compound & space group & functional & calculated bandgap energy [eV] \\
\hline
orthorhombic Cs2MgAuAs & Cmcm & DFT-HSE06 & 0.3 \\